L12 FeNi3 (space group Pm-3m), (110) facet by DFT-r2SCAN -> surface energy 2.64 J/m2
monoclinic BaSr2OsO6(O2) (space group P2/m) by DFT-r2SCAN -> theoretical density 6.32 g/cm3, ΔE vs. competing phases 9 meV/atom, E_coh 5.14 eV atom⁻¹
rhombohedral indium telluride In3Te2 (space group R-3m) by DFT-r2SCAN -> theoretical band gap 0.00 eV
rhombohedral Hf2NiGa3 intermetallic (space group R-3m), (11-20) facet by DFT-r2SCAN -> WF 4.33 eV
distorted antiperovskite Ca3AsN by strained cells' stresses (r²SCAN+rVV10) -> longitudinal modulus used as AMSET input 134 GPa
HgZn3Se4 (space group Pmn21), temperature: 300, mass of: Hg, mass: 65.4 by Boltzmann equation in r²SCAN+rVV10, with Hg's mass set to 65.4 -> share of κ_lat due to interband phonon tunnelling at 300 K (r2SCAN, Boltzmann equation, mass substitution on one element) 4.01 %, relative weight of four-phonon processes in the scattering of heat-conducting phonons at 300 K after changing the mass of one atomic species (r2SCAN Boltzmann transport) 24.5 %, phonon MFP at 50% κL accumulation at 300 K from the r2SCAN BTE with the atomic mass of one element modified 86.6 nm, lattice thermal conductivity along the a axis at 300 K from the Boltzmann transport equation in r2SCAN with the atomic mass of one element changed 4.58 W/(m K), κL along b at 300 K (r2SCAN, phonon BTE, modified mass for one element) 4.42 W/(m K), phonon thermal conductivity in the c direction at 300 K from the BTE with r2SCAN force constants and one element assigned a different mass 4.81 W/(m K)
L12 VRh3 by DFT-r2SCAN -> magnetic moment per atom 0.00 Bohr magnetons per atom
orthorhombic Ti6MoCo5 intermetallic (space group Immm) by r²SCAN, with independent particles -> extinction coefficient k of the film at 193 nm 2.34, 193 nm refractive index (RI) of the film 0.89, film thickness required to reach an optical density of 3 at 193 nm 48 nm
LiLaW2O8 (space group P-1) by r²SCANh -> ε_inf 3.75, frequency of the lowest Γ-point optical mode 71 cm⁻¹, highest phonon frequency at Γ with the non-analytical term correction 984 cm⁻¹
monoclinic cadmium tin tantalum oxide CdSn3Ta2O9 (space group Cm) by HSE06, on the structure from r²SCAN -> ε∞ (HSE06) 5.19
tetragonal Ti2NbBi intermetallic (space group P4_2/mmc) by DFT (LDA) -> theoretical band gap 0.00 eV
tetragonal copper gallium telluride Cu3GaTe4 (space group I-42m), temperature: 300 by Boltzmann equation in r²SCAN+rVV10 -> mean ratio of phonon line width to phonon frequency at 300 K (DFT-BTE, r2SCAN) 1.18 %, proportion of κL due to wave-like phonon tunnelling at 300 K (Boltzmann equation, r2SCAN) 0.91 %
trigonal sodium palladium telluride NaPd2Te3 (space group P-3m1) by DFT-r2SCAN -> theoretical density 6.30 g/cm3, ΔE vs. competing phases 16 meV/atom, E_coh 3.22 eV atom⁻¹, density of states at the Fermi level 0.02 per eV per atom
Mn6ZnGeN2 (space group P4/mmm) by r²SCAN, harmonic -> maximum phonon frequency (r2SCAN) 664 cm⁻¹, r2SCAN minimum phonon frequency ω_min over cell-doubling modes (< 0 if imaginary) 39 cm⁻¹, r2SCAN ratio of the top to the bottom of the first phonon gap (1 if gapless) 1.14, harmonic vibrational heat capacity per unit volume at 298 K calculated with r2SCAN 2.853 MJ/(m³·K)
ScZrN2 (space group R-3m) by anisotropic Eliashberg theory in PBEsol -> Tc obtained by solving the anisotropic Eliashberg equations 2.1 K
orthorhombic Ca2Pd2Bi intermetallic (space group Fdd2) by r²SCAN, from the optical spectrum -> free-carrier plasma frequency ωp 2.59 eV
orthorhombic Tb3MgHg2 intermetallic (space group Cmmm) by DFT-r2SCAN -> heat of formation -0.45 eV atom⁻¹
monoclinic lithium niobium oxide LiNb10O18 (space group P2_1/c) by r²SCAN, from the optical spectrum -> free-carrier plasma frequency ωp 1.04 eV
tetragonal ordered Mg0.2Cd0.8O (space group I-4) by G0W0 from r²SCAN, before the exciton -> theoretical G₀W₀ quasiparticle gap (excitonic effects neglected) 1.67 eV
Cu3TaTe2Se2 (space group Cmm2), temperature: 300 by DFT-HSE06 -> maximum directional lattice thermal conductivity κ_lat at T = 300 K (BTE with HSE06 force constants) 3.57 W/(m K), mean phonon thermal conductivity κph at 300 K for isotopically pure material (Boltzmann transport, HSE06) 3.53 W/(m K), 4ph share of the total scattering rate of heat-carrying phonons at 300 K (HSE06 phonon BTE) 8.1 %, phonon mean-free-path at a normalised accumulated thermal conductivity of 0.5 at 300 K (Peierls–Boltzmann equation, HSE06) 74.4 nm, κph(300 K) along a from HSE06 Boltzmann transport calculations 3.56 W/(m K), κph,b (300 K, HSE06 BTE) 3.57 W/(m K)
C8N2F4 (space group C2), (111) surface by r²SCAN+rVV10 -> surface energy 0.11 J/m2
monoclinic zirconium nitride Zr4N3 (space group C2/m), (201) facet by DFT-r2SCAN -> WF 3.29 eV
monoclinic AcSiSe3 (space group P2_1/c) by DFT-HSE06 -> theoretical Eg^dir 3.44 eV, theoretical Eg^SOC 3.23 eV
orthorhombic hafnium platinum nitride Hf3PtN (space group Pnma) by DFT-r2SCAN -> V/N 16.7 Å³/atom
monoclinic Zr8C4O3 (space group C2/m) by DFT-r2SCAN -> magnetic moment per atom 0.00 Bohr magnetons per atom
pyrite-type PtP2 (space group Pa-3) by an optimally tuned hybrid (PBE-based) -> tuned fraction of short-range exact exchange 15.4 %, spread of the Wannier function used for tuning 4.19 Å²
tetragonal terbium cobalt silicide TbCo9Si2 (space group I4_1/amd) by DFT-r2SCAN (remark: 4f moments left out) -> magnetic moment per atom 1.06 Bohr magnetons per atom; vs experiment: saturation moment per atom = 0.167 μB
hexagonal actinium silicide AcSi3 (space group P6_3/mmc) by isotropic Eliashberg theory in r²SCAN -> superconducting critical temperature Tc from the isotropic Eliashberg equations 3.4 K
hexagonal In2Se2S (space group P6_1) by DFT-HSE06 -> magnetic moment per atom 0.00 Bohr magnetons per atom
monoclinic zirconium vanadium oxide ZrVO4 (space group P2/c) by DFT-HSE06 -> integrated molar absorption coefficient of the strongest IR line at the HSE06 level 1434 km/mol per formula unit, HSE06 total integrated infrared absorption intensity per unit volume 137.08 km/mol per Å³, relative contribution of the most intense peak to the total infrared intensity at the HSE06 level 17 %, highest zone-centre vibrational wavenumber from HSE06, excluding the LO shift 801 cm⁻¹
monoclinic V8Mo4Cr intermetallic (space group C2/m) by isotropic Eliashberg theory in r²SCAN -> superconducting critical temperature Tc (isotropic Migdal–Eliashberg, r2SCAN, with any spin–orbit coupling correction) 4.2 K
tetragonal titanium copper silicide TiCu4Si3 (space group P4/mmm) by DFT-r2SCAN -> theoretical band gap 0.00 eV